r2SCAN predicts that substitutional hydrogen on an oxygen site (H_O) in amorphous InGaZnO$_{4}$ (q = 0, H–Zn = 1.67 and 1.70 Å, nearest O at 2.47 Å from H) (remark: a learned potential made the glass) has a Bader charge of H of -0.47 e.

r2SCAN+rVV10 predicts that the reaction HfI4 → HfI3* + I* at a full inhibitor layer of pyridine (bound by pyridine → C5H4N* + ½ H2; 4.7 per nm²) on bare Cu(111) (1.48 nm² cell) (remark: the inhibitors move aside, over an unknown barrier) has a Bader charge of the reacting Cu atom at the transition state of 0.06 e, a Bader charge of the reacting Hf atom at the transition state of 1.99 e and a Bader charge of the reacting I atom at the transition state of -0.40 e.

r2SCAN+rVV10 gives an inhibitor layer of pyridine (bound by pyridine → C5H4N* + ½ H2) on bare Mo(110) (1.54 nm² cell, 0.7 molecules per nm²) a mean length of the C-Mo bonds to the surface of 2.41 Å, a mean length of the N-Mo bonds to the surface of 2.05 Å, a mean Bader charge of a molecule's largest adsorbed fragment of -1.32 e and a change in the cell's dipole moment from the uninhibited surface (positive if its positive end points outward) of 0.29 e Å.

r2SCAN+rVV10 gives t-phase HfO$_{2}$ (space group P42/nmc) with 6.25 cation% Ti (epitaxial constraint: polar phase (111), biaxial strain -1%, orientation of lowest energy for this phase, 1 SQS, Hf$_{30}$Ti$_{2}$O$_{64}$) (remark: the tetragonal cell is distorted, and is tetragonal only on average) a volume per cation site of 33.08 Å³ and a mean in-plane stress (positive if tensile) of -0.1 GPa.

PBEsol predicts that the band of the symmetric N-C stretch of CH3 bonded to N (mixed with the rock of CH3 bonded to N; 3 modes per cell) at the reacting site after the step Ge-H* + Hf(NMe2)4 → Ge-Hf(NMe2)3* + HNMe2 on 2×1-reconstructed (100) face of germanium with one hydrogen atom chemisorbed on every dimer atom (in-plane cell area of 1.3 nm²) (remark: the product may have lower forms) has a harmonic wavenumber (intensity-weighted mean) of 951 cm-1.

ωB97M-V//PBE0-D3(BJ) predicts that the gas-phase reaction Zr(N(CH3)2)3Cp → Zr(CH3NCH2)(N(CH3)2)Cp + HN(CH3)2 (remark: not checked against measurements) has a reaction enthalpy at 298 K of 202.9 kJ/mol.

PBEsol ΔSCF on r2SCAN geometries predicts that $\mathrm{Y_{Si}}$ in diamond cubic silicon (space group Fd-3m, cubic) (charge +1, atom: Si with 3 Si at 2.35 to 2.36 Å and 1 Y at 2.86 Å, 2.9 Å from the defect) (remark: such values missed their lab check; one k-point can split like atoms by about 0.3 eV; the frozen core may make Si's shifts 10 to 20% too large) has a core-level Si 2p binding-energy shift (relative to the perfect crystal) of -0.44 eV.

ωB97M-V//ωB97X-D3(BJ) predicts that gas-phase CoOI$_{2}$ fragmenting into CoOI and atomic iodine (remark: not checked against measurements; a ground state's spin is unsure) has a bond dissociation energy at 0 K of 0.60 eV.

r2SCAN predicts that F-43m SiGe containing 7.3×10²⁰ cm⁻³ of B_Ge defects (3.12% of Ge sites) (long-range-ordered alloy, regularly spaced neutral dopants, constrained to the pristine r2SCAN cell) (remark: not checked against measurements) has a mean linear lattice strain if the cell were freed of -0.523 %, a linear lattice strain per dopant density of -7.14 Å³ and a calculated change in the band gap from the dopants' lattice strain alone of -0.024 eV.

ωB97M-V//r2SCAN+rVV10 predicts that tetrakis(ethylmethylamido)hafnium adsorbed on a full inhibitor layer of acetic acid (bound by AcOH + OH* → C2H3O2* + H2O; 6.7 per nm²) on amorphous HfO2 with 6.7 OH per nm² (1.19 nm² cell) (remark: not checked against measurements; one patch of a glass that a learned potential made) has a molecular adsorption energy (negative if bound) of -1.13 eV.

PBEsol ΔSCF on HSE06 geometries gives a Si atom (bonded to 4 Si at 2.34 to 2.35 Å; 2.7 Å from the defect's centre; 7.2 Å into the Si from the Si/SiO2 interface at the channel's lower face) at interstitial H (charge -1; 7.4 Å into the Si from the Si/SiO2 interface at the channel's lower face) in a stack of HfO2/SiO2 on Si(001) (remark: atoms' shifts narrowly missed their lab check; one small model of the interface; the frozen core made Si's shifts 12% too large in test molecules) a core-level Si 2p binding-energy shift (relative to the same atom without the defect) of -0.38 eV, an initial-state part of the Si 2p shift (relative to the same atom without the defect) of -0.35 eV and a final-state (screening) part of the Si 2p shift (relative to the same atom without the defect) of -0.03 eV.

HSE06 predicts that $\mathrm{N_{i}}$ in 2H-aluminum nitride (ground-state structure at each charge state q) (remark: not checked against measurements) has a transition level above valence band (0/-1) of 2.69 eV, a pressure coefficient of the transition level's height above the valence band (0/-1) of -5 meV/GPa and a pressure coefficient of the transition level's depth below the conduction band (0/-1) of 49 meV/GPa.

transition-state theory on ωB97M-V//r2SCAN+rVV10 predicts that the reaction N-H* + Si2H6 → N-SiH3* + SiH4 on amorphous Si2N2O with 1.7 NH2, 3.4 OH and 3.4 NH per nm² (1.18 nm² cell, gas at 10 Pa) (remark: r2SCAN+rVV10 missed its lab check on sticking probabilities; its edge-sharing tetrahedra may be unusually reactive; one patch of a glass that a learned potential made; the slab has a lower form; with estimated vibrations) has a log10 of the rate constant of the reaction from the adsorbed state in s⁻¹ (250 °C) of -4.8.

ωB97M-V//ωB97X-D3(BJ) gives the gas-phase ion-pair formation e⁻ + BMe2(OH) → BMe(OH)⁺ + CH3⁻ + e⁻ (remark: not checked against measurements) a thermochemical threshold energy at 0 K of 10.45 eV.

RPBE ΔSCF on r2SCAN+rVV10 geometries gives an S atom (in CH3S; bonded to C, and to 3 W of the surface) of reacted MeSH (split into CH3S (on W) and H (on W)) on bare W(110) surface (areal coverage of 0.88 per square nanometer) (remark: not checked against measurements; other products may be lower) a core-level S 2p3/2 binding-energy shift (relative to S bonded to H and C in gaseous MeSH, after adding the adsorbate-free surface's work function) of -1.70 eV.

r2SCAN predicts that SrAg$_{2}$ (space group Imma, orthorhombic) (r2SCAN-relaxed structure, a < b < c) has a ballistic conductance per area (across the (001) plane) of 0.399 ×10¹⁵ S/m², a ballistic conductance per area (across the (100) plane) of 0.428 ×10¹⁵ S/m², a ballistic conductance per area (across the (010) plane) of 0.338 ×10¹⁵ S/m², a ballistic conductance per area (across the (110) plane) of 0.435 ×10¹⁵ S/m², a ballistic conductance per area (across the (101) plane) of 0.429 ×10¹⁵ S/m² and a ballistic conductance per area (across the (011) plane) of 0.373 ×10¹⁵ S/m².

ωB97M-V//ωB97X-D3(BJ) predicts that the gas-phase dissociative electron attachment e⁻ + Mo(NtBu)(NH2)2 → Mo(NtBu)(NH2) + NH2⁻ (remark: not checked against measurements; a ground state's spin is unsure) has a thermochemical threshold energy at 0 K of 2.83 eV.

rev-vdW-DF2//r2SCAN+rVV10 predicts that the reaction Mg(NH3)* + 2 Cl* → Mg vacancy + MgCl2(NH3)(g) at a top Mg atom (originally bonded to 5 Cl) on MgCl$_{2}$(10-14) slab (surface area of 1.56 nm² per cell) (remark: not checked against measurements) has a desorption energy of the etch product of 2.91 eV.

transition-state theory on rev-vdW-DF2//r2SCAN+rVV10 gives HfI4 adsorbed on a full inhibitor layer of acetic acid (bound by AcOH + OH* → C2H3O2* + H2O; 3.4 per nm²) on a-SiO$_{2}$ slab with 4.1 surface OH per nm² (1.45 nm² supercell, gas pressure 10 Pa) (remark: not checked against measurements; one patch of a glass that a learned potential made; the slab has a lower form; with estimated vibrations) a log10 of the equilibrium fractional coverage by the intact molecule, ignoring reactions (250 °C) of -2.5.

RPBE ΔSCF on r2SCAN+rVV10 geometries predicts that a C atom (in C8H24N4Ta; bonded to 3 H and N; one of 8 alike) of reacted Ta(NMe2)5 (split into C8H24N4Ta (on Rh) and C2H6N (on Rh)) on bare Rh(111) (coverage 1.01 per nm²) (remark: not checked against measurements; other products may be lower; the hole is probably overscreened in this small cell; a charge-transfer final state, so the main line may lie higher) has a core-level C 1s binding-energy shift (relative to C bonded to 3 H and N in gaseous Ta(NMe2)5, after adding the adsorbate-free surface's work function) of 0.19 eV.

RPBE gives TaN (space group P-6m2) (WC-type structure) a lattice constant a of 2.964 Å and a lattice constant c of 2.913 Å.

ωB97M-V/SMD//B3LYP-D4 with 12 explicit outer waters gives the acid dissociation [VO(C$_{6}$H$_{5}$O$_{2}$)(OH)(H$_{2}$O)$_{2}$]⁺(aq) ⇌ [VO(C$_{6}$H$_{5}$O$_{2}$)(OH)$_{2}$](aq) + H$_{2}$O + H⁺(aq) (ligand, in any protonation state: catecholate) (remark: this method missed its lab check; the method's mean absolute error on like measurements is 1.6 log units) a pKa at 25 °C of 3.4 and a standard Gibbs energy of reaction at 25 °C of 19.5 kJ/mol.

PBEsol ΔSCF on r2SCAN+rVV10 geometries predicts that the bare Ni(100) surface (remark: its calibration, in a metal, may not carry over) has a core-level Ni 2p3/2 binding energy (interior line, in the bulk, from the Fermi level, calibrated to one measured line) of 852.10 eV.

r2SCAN on r2SCAN+rVV10 geometries predicts that a surface O atom (bonded to S of the adsorbate; 1.5 Å above the adsorbate-free surface's top heavy atom) beside reacted SF4 (split into F2OS (with O from the slab, on Ir) and 2 × F (on Ir)) on Ir(111) surface with a 1/4 ML (2×2) oxygen overlayer in fcc hollow sites (areal coverage of 0.98 per square nanometer) (remark: other products may be lower) has a Bader charge of O (ground state) of -1.23 e and a Bader charge of O (with the core hole, counting its charge) of -0.74 e.

rev-vdW-DF2 gives an adlayer of CH$_{3}$C on Al-terminated γ-TiAl(110) (in-plane cell area 1.37 nm²) (remark: the surface itself rearranges) a work function (8.8 per nm²) of 3.42 eV and a work function (9.5 per nm²) of 3.30 eV.

r2SCAN gives Si-doped m-HfO$_{2}$ (P21/c), 6.25 cat% Si (epitaxial constraint: polar phase (111), biaxial strain -1%, orientation of lowest energy for this phase, 1 SQS, Hf$_{30}$Si$_{2}$O$_{64}$) (remark: not checked against measurements; the monoclinic phase is strongly distorted) a shortest edge of the pseudocubic cell of 5.017 Å, a middle edge of the pseudocubic cell of 5.152 Å and a longest edge of the pseudocubic cell of 5.384 Å.

r2SCAN+rVV10 gives the etch step Cl2(g) → Cl (held as an anion, near the surface but with no covalent bond to it) + Cl (on the site's own Si and its neighbour Ge), with the surface's Si-Ge parted (the first reaction of Cl2 near the Si-Si back bond of (*Ge)(*GeCl)(*Si)SiCl) on Si0.5Ge0.5(100)-(2×1), with one Cl on each dimer atom (1.22 nm² cell) (remark: one random arrangement of the alloy) a Cl-Cl distance at the transition state (a bond that the reaction breaks) of 2.12 Å and a lower bound on the transition state's imaginary frequency of 79 cm-1.

LAK on r2SCAN geometries predicts that a Ga atom (bonded to 5 O at 1.88 to 1.98 Å) in a-In-Ga-O (cation ratio In:Ga = 1:2) (defect-free, melt-quenched sample 2) (remark: such values missed their lab check; a learned potential made the glass) has a quadrupole coupling C_Q of ⁷¹Ga of -19.1 MHz.

HSE06 predicts that a vacancy of Ga next to interstitial H in zinc-blende GaAs (space group F-43m) (charge -1, spin 1/2, about Cs symmetry, nucleus: As with 3 Ga at 2.43 to 2.46 Å, with the most spin, mean of 2 alike) (remark: probably depends on the cell's size; the isotropic part lacks core polarization; in a test radical the isotropic part was over 25% off the all-electron value) has a principal ⁷⁵As hyperfine value (smallest in size) of 234 MHz, a principal ⁷⁵As hyperfine value (middle in size) of 238 MHz and a principal ⁷⁵As hyperfine value (largest in size) of 499 MHz.

one-shot HSE06 on r2SCAN+rVV10 orbitals and geometries predicts that a Pca2_1 Hf$_{0.5}$Zr$_{0.5}$O$_{2}$ (111) slab in vacuum (6 cation layers) (polarization along the c axis, alternating Hf/Zr layers, OH⁻ added to the positive side and H⁺ to the negative side, 1 of each per 45 Å² surface cell) (remark: not checked against measurements) has a surface energy (mean of both faces, relative to the crystal and free H2O at 0 K) of 0.9 J/m², an energy relative to the bulk monoclinic (P21/c) phase and free H2O at 0 K of 289.7 meV per cation, an energy of the crystal that it was cut from relative to the bulk monoclinic (P21/c) phase of 66.1 meV per cation and an energy change from the bare film (per pair of charges put on the faces, taking up H2O, negative if favorable) of -2.123 eV.

ωB97X-D3(BJ) predicts that gaseous AlH(nPr)⁻ (singlet, anion of: hydrido(propyl)aluminium) has a Hirshfeld charge on the Al atom of -0.27 e, a Hirshfeld charge on the lone H on the central Al of -0.27 e and a Hirshfeld charge on the propyl ligand of -0.46 e.

rev-vdW-DF2 predicts that the decomposition step of surface-bound cyclic C(C)CHCHCHCH to cyclic C(C)CCHCHCH plus adsorbed H on Ru(0001) (remark: this method missed its lab check) has an activation barrier from the adsorbed reactant of 0.84 eV.